V3IrRh (Cmmm) was studied in MACE-MPA-0 (machine-learned potential), where its aggregate shear-wave velocity VS equals 2.467 km/s and its θD from the mean sound velocity equals 345.7 K. Within TASK, a (001)-oriented film of CoNi2Al2 (about 7 Å thick (on the ordered crystal's own axes)) is found to have a N(E) within ~0.2 eV of EF of 0.617 states/eV per atom.